DFT results

Q: What does DFT (PBE) give for CdZn3STe3 [Pm] (+1% biaxial strain in the (001) plane)?
A: The V/N is 28.9 A^3/atom.

Q: What does DFT (PBEsol) give for Cs2SnBr3I3 [Fmm2]?
A: The V/N is 39.3 A^3/atom.